DFT results

- Sm₄AlS₂ (131) surface (Cmcm): r²SCAN+rVV10 surface energy γ 1.14 J/m²
- Ba₂CdS₃ (Pnma): DD-RSH-CAM with spin-orbit coupling calculated DD-RSH-CAM E_g(min. direct) − E_g(fundamental) 0.00 eV
- rock-salt potassium iodide: HSE06 calculated E_g (direct) 5.03 eV; vs expt.: band gap 6.3 eV
- Heusler MgNi₂In: GGA-PBEsol density ρ 7.52 g cm⁻³, energy above the convex hull of competing phases 14 meV atom⁻¹, density of states at the Fermi level 0.57 per eV per atom
- rubidium superoxide (Immm): r²SCAN (remark: the magnetic order is undecided) largest local moment 0.32 Bohr magnetons, saturation magnetisation μ_0M_s 0.20 T
- MoGa2 (Fddd), (301) surface: r²SCAN+rVV10 surface energy γ 1.87 J/m²
- Sr₃Sc₄O₉ (R3): r²SCAN ΔH_f -3.53 eV/atom
- silicon nitride imide (Cmc2₁): r²SCAN+rVV10 ΔH_f -1.14 eV/atom
- FeBeB (Pnma): r²SCAN density ρ 5.56 g cm⁻³, energy above the convex hull of competing phases 10 meV atom⁻¹, cohesive energy per atom 5.14 eV/atom, density of states at the Fermi level 0.11 per eV per atom
- SrY2Te4 (P2/m): r²SCAN+rVV10 ΔH_f -1.77 eV/atom
- double perovskite calcium orthotellurate (10-2) surface: r²SCAN+rVV10 ionization energy 4.95 eV
- Li₃AgF₆ (R3): r²SCAN (remark: the magnetic order is undecided) magnetic moment per atom 0.20 μB/atom
- α-boron suboxide: derived from r²SCAN and from diffusion Monte Carlo on cohesion (with LDA's fixed nodes) E_coh/V (DMC) 0.865 eV/Å³
- MgFeCrO₄ (Imma): derived from the RPA on the spins' coupling (on r²SCAN+U's orbitals) E_FM − E_AFM for the lowest antiparallel configuration (RPA) 34 meV per magnetic atom
- Sr₅FeMo₄O₁₅ (C2/m): r²SCAN volume per atom 12.5 Å³ per atom
- ThCo2Ni3 (Cmmm): r²SCAN volume per atom 13.9 Å³ per atom
- MnRhBi₃ (Cmmm): r²SCAN magnetic moment per atom 0.00 μB/atom
- Nb₃Fe₃Be₂B (P-62m): r²SCAN density ρ 7.45 g cm⁻³, energy above the convex hull of competing phases 73 meV atom⁻¹, cohesive energy per atom 5.46 eV/atom, density of states at the Fermi level 0.44 per eV per atom
- Fe19Si12O48 (P-1): r²SCAN+U+rVV10 density ρ 4.18 g cm⁻³, energy above the convex hull of competing phases 43 meV atom⁻¹
- Sr₁₀O(PO₄)₆ (P3): HSE06 calculated E_g (direct) 4.26 eV
- Ag2BeSnSe4 (I-42m), (103) surface: r²SCAN+rVV10 surface energy γ 0.52 J/m²
- BaPdSn₃ (I4mm): r²SCAN modulus of rigidity 27 GPa, Young's modulus E 71.5 GPa
- Sc₂Si (Pnma): r²SCAN+rVV10 magnetic moment per atom 0.60 μB/atom
- Sr₂RhNbO₆ (R-3): r²SCAN bulk modulus B 184 GPa
- KGe₂N₃ (Cmc2₁): AFQMC on cohesion (with the RPA's size correction) E_coh (AFQMC) 4.19 eV/atom, relative correlation contribution to the cohesive energy 52.5 %
- cobalt metagermanate (C2/c): r²SCAN bulk modulus B 135 GPa
- Ba3NiTa2O9 (P-3m1): HSE06 calculated E_g (direct) 5.14 eV, density ρ 7.99 g cm⁻³, energy above the convex hull of competing phases -46 meV atom⁻¹; vs expt.: density 8.017 g/cm³ (1:2 ordered hexagonal perovskite, theoretical density from lattice parameters)
- Ta₂NbTe₆ (C2/m): r²SCAN+rVV10 magnetic moment per atom 0.00 μB/atom
- HgTe (F-43m): r²SCAN+rVV10 density ρ 7.84 g cm⁻³, cohesive energy per atom 1.78 eV/atom, density of states at the Fermi level 0.005 per eV per atom; vs expt.: density 8.07 g/cm³ (zincblende), cohesive energy 1.64 eV per atom
- Ti5NbC5 (C2/m): r²SCAN magnetic moment per atom 0.00 μB/atom
- Pt₂HfSi (112) surface (Cmcm): r²SCAN vacuum work function 4.68 eV
- Fe₄CoSi (P4/mmm): PBEsol+DMFT at 600 K with a fixed double counting, paramagnetic DMFT gap in the paramagnetic phase 0.0 eV, largest equal-time local moment ⟨m_z²⟩^(1/2) from dynamical mean-field theory (DMFT) 2.64 Bohr magnetons, largest dynamically screened local magnetic moment along a single axis in the paramagnetic phase (DMFT) 2.35 Bohr magnetons